DFT results

Formula & Symmetry & System & Functional & Remark & Result \\
\hline
TiRh3 & Pm-3m & +3% uniaxial strain along [001] & DFT-PBEsol & - & DOS within ~0.2 eV of EF 0.937 states/eV per atom; Fermi velocity averaged over the Fermi surface 4.024 10⁵ m/s; E(ε) − E(0) 9.798 meV/atom; stress along the uniaxial loading direction (positive for tension) 7.518 GPa \\
BaSrSb2As2 & Pm & - & DFT-r2SCAN & doubtful & DOS within ~0.2 eV of EF 0.271 states/eV per atom \\
trichromium silicide (Cr3Si) & Pm-3n & biaxial ε∥ = -3.6%, (001) plane & optB88-vdW & - & DOS within ~0.2 eV of EF 0.659 states/eV per atom; E(ε) − E(0) 55.41 meV/atom; ⟨σ∥⟩ (tension positive) -22.86 GPa \\
CaPdZnGe & R3m & - & rVV10 & - & DOS within ~0.2 eV of EF 0.464 states/eV per atom; Fermi velocity averaged over the Fermi surface 5.574 10⁵ m/s \\
MgCdPb2Sb4 & I-4 & - & TASK & - & DOS within ~0.2 eV of EF 0.020 states/eV per atom \\
W2NbSb & P42/mmc & in the unit cell of Ta2NbSb & HSE03+SOC & - & DOS within ~0.2 eV of EF 0.533 states/eV per atom \\
Hf2CrN3 & Immm & biaxial ε∥ = +0.75%, (001) plane & r²SCAN+rVV10 & - & DOS within ~0.2 eV of EF 0.244 states/eV per atom; spin polarization near the Fermi level -10.92 %; highest spin magnetic moment among all atomic sites 2.701 Bohr magnetons \\
InGa2B2Sb5 & R3m & - & DFT-PBEsol & - & DOS within ~0.2 eV of EF 0.119 states/eV per atom; G_Hill 32.25 GPa; VRH Young's modulus 81.97 GPa; single-crystal elastic constant C11 97.72 GPa; single-crystal elastic constant C12 35.01 GPa; single-crystal elastic constant C13 35.45 GPa \\
ScPtCuZn & I-4m2 & in the unit cell of ScPtPdZn & DFT-PBEsol & - & DOS within ~0.2 eV of EF 0.607 states/eV per atom; Fermi velocity averaged over the Fermi surface 4.219 10⁵ m/s \\
YNi4Sn & Cmmm & - & DFT-PBEsol & - & DOS within ~0.2 eV of EF 0.766 states/eV per atom; G_Hill 67.68 GPa; VRH Young's modulus 176.6 GPa; Poisson's ratio (Voigt–Reuss–Hill average) 0.305; polycrystalline P-wave velocity 5.391 km s⁻¹; transverse sound velocity vt of the polycrystalline aggregate 2.856 km s⁻¹ \\
W3TiC4 & Amm2 & - & DFT-r2SCAN & - & DOS within ~0.2 eV of EF 0.554 states/eV per atom \\
Ti3Sn & Pmmn & in the unit cell of Ti3Al & DFT-r2SCAN & - & DOS within ~0.2 eV of EF 0.951 states/eV per atom \\